Computed values

Calculations on SrAu2Sb (space group Cmcm) with r²SCAN yield a ρλ along the worst axis of 29.6 ×10⁻¹⁶ Ω m². With r²SCAN, we obtain for NiMnVS4 (space group Imma) a C11 of 148 GPa, a C12 of 39.3 GPa, a C13 of 45.7 GPa, a C22 of 144 GPa, a C23 of 65.2 GPa and a C33 of 137 GPa. With r2SCAN shifted to the HSE06 gap, we obtain for RbKRhF6 (space group P3m1) a no(589 nm) of 1.70 and a nc(589 nm) of 1.62. With r2SCAN+rVV10 shifted to the HSE06 gap, we obtain for C14H13BrN2PdS (space group P-1) a n∞ of 2.09, a clamped-ion dielectric permittivity ε(∞) of 4.37, a n at 589 nm of 2.40, a long-wavelength birefringence of 0.767, a birefringence (λ = 589 nm) of 1.275 and a direct-transition absorption onset at α = 1 × 10⁴ cm⁻¹ of 2.36 eV. Calculations on K2BaCaSb2 (space group Pmc2_1) with r2SCAN+rVV10 yield an electron effective mass of 0.39 m_e. Calculations on Mg3Zr2TaN6 (space group C2/m) with r²SCAN yield a distance between the nearest tantalum and nitrogen atoms of 2.14 Å, a distance between the nearest magnesium and nitrogen atoms of 2.21 Å and a distance between the nearest zirconium and nitrogen atoms of 2.21 Å. Calculations on Ba3InP3 (space group Pnma) with r2SCAN+rVV10 yield a Pugh's ratio B/G of 1.73, a longitudinal sound velocity vL of 3.75 km s⁻¹, a speed of sound (transverse waves) of 2.14 km s⁻¹, an average sound speed v_avg of 2.38 km s⁻¹, a T_Debye of 225 K and a minimal lattice thermal conductivity (k_min) of 0.45 W/(m·K). With HSE06, we obtain for CsPaCl5 (space group C2/c) a calculated minimum vertical gap between the valence and conduction bands of 3.29 eV. With r²SCAN, we obtain for YHf2Ir3 (space group P4/mmm) a N(EF) of 0.68 per eV per atom. Calculations on Fe2ZrSi (space group Fm-3m) with r²SCAN yield a number of 3d electrons per iron atom in filled states of 7.1, a centre of gravity of the occupied Fe 3d states with respect to the top of the valence band of -1.48 eV, a number of 4d electrons per zirconium atom in filled states of 3.3, a centre of gravity of the occupied Zr 4d states with respect to the top of the valence band of -2.85 eV, a number of 3p electrons per silicon atom in filled states of 3.0 and a centre of gravity of the occupied Si 3p states with respect to the top of the valence band of -3.98 eV. With r²SCAN, we obtain for Ba3PtAu (space group C2/m) a ΔHf of -0.70 eV/atom. Calculations on BaSrIr (space group P2_1/m) with r2SCAN+rVV10 yield a Bader volume averaged over Ba sites of 48.0 Å³, a Bader volume averaged over Sr sites of 35.5 Å³ and a Bader volume averaged over Ir sites of 36.3 Å³. With r²SCAN, we obtain for kirchhoffite (CsSi2BO6) a B-site Vzz of -0.191 ×10²¹ V/m², an EFG asymmetry (B) of 0.18, a size of the B NMR quadrupolar coupling CQ of 0.188 MHz and a highest nuclear quadrupole resonance frequency of boron of 0.094 MHz. Calculations on CsCeTeS (space group P-6m2) with r2SCAN+rVV10 yield a distance between the nearest cerium and sulfur atoms of 2.92 Å, a distance between the nearest cerium and tellurium atoms of 3.18 Å, a distance between the nearest cesium and sulfur atoms of 3.56 Å and a distance between the nearest cesium and tellurium atoms of 3.75 Å. Calculations on Cm2WN4 (space group Fddd) with r2SCAN shifted to the HSE06 gap yield a n∞ of 2.69, a clamped-ion dielectric permittivity ε(∞) of 7.22, a n at 589 nm of 2.90, a long-wavelength birefringence of 0.091, a birefringence (λ = 589 nm) of 0.071 and a direct-transition absorption onset at α = 1 × 10⁴ cm⁻¹ of 2.35 eV. Calculations on Na4Tb3PuS8 (space group R-3m) with r2SCAN shifted to the HSE06 gap (remark: 4f levels left out) yield a calculated onset energy in excess of the band gap Eg of 0.29 eV, a direct-transition absorption onset at α = 10 × 10⁴ cm⁻¹ of 4.35 eV, an α at 589 nm (direct transitions only) of 0.00 per μm and an ideal solar conversion efficiency of a 0.5 micron thick PV cell without phonon-assisted absorption of 4.2 %. Calculations on Zr3Au2Al (space group Fd-3m) with r²SCAN yield a DOS(EF) (with SOC) of 0.74 per eV per atom. With r²SCAN, we obtain for ZrTiIr2Bi2 (space group Pm) an energy above the ground-state hull of 48 meV/atom, a cohesive energy of the solid of 5.53 eV/atom, a theoretical density of 12.16 g/cc and a formation enthalpy with spin-orbit coupling of -0.601 eV/atom. Calculations on Y6SiSe5 (space group C2/m) with r²SCAN yield a spectral reflectance R(λ) at 450 nm of 22 %, a spectral reflectance R(λ) at 550 nm of 20 %, a spectral reflectance R(λ) at 633 nm of 12 % and a spectral reflectance R(λ) at 650 nm of 16 %. Calculations on Sr2ScBi2 (space group Ibam) with r2SCAN+rVV10 shifted to the HSE06 gap yield a n∞ of 3.23, a clamped-ion dielectric permittivity ε(∞) of 10.4, a n at 589 nm of 3.33, a long-wavelength birefringence of 0.275, a birefringence (λ = 589 nm) of 0.155 and a direct-transition absorption onset at α = 1 × 10⁴ cm⁻¹ of 0.84 eV. Calculations on Sr2RuTaO6 (space group Fm-3m) with r²SCAN yield a plasma frequency of 2.25 eV, a Fermi velocity vF (rms) of 2.82 ×10⁵ m/s, a ρ0 × λ of 28.9 ×10⁻¹⁶ Ω m² and a spin polarization of the current of -100 %. Calculations on C20H25NO5 (space group P1) with r2SCAN+rVV10 shifted to the HSE06 gap yield a direct-transition absorption onset at α = 1 × 10⁴ cm⁻¹ of 4.87 eV, a calculated onset energy in excess of the band gap Eg of 0.03 eV, a direct-transition absorption onset at α = 10 × 10⁴ cm⁻¹ of 4.88 eV, an α at 589 nm (direct transitions only) of 0.00 per μm and an ideal solar conversion efficiency of a 0.5 micron thick PV cell without phonon-assisted absorption of 0.0 %. With HSE06, we obtain for InGa3O6 (space group Cm) a calculated energy gap of 3.35 eV. As measured, (In0.25Ga0.75)2O3 (alloy) has a band gap of 4.55 eV (PLD film). Calculations on Ag2NpO4 (space group C2/m) with r2SCAN shifted to the HSE06 gap yield a n∞ of 2.41, a clamped-ion dielectric permittivity ε(∞) of 5.81, a n at 589 nm of 2.63, a long-wavelength birefringence of 0.229, a birefringence (λ = 589 nm) of 0.337 and a direct-transition absorption onset at α = 1 × 10⁴ cm⁻¹ of 2.59 eV.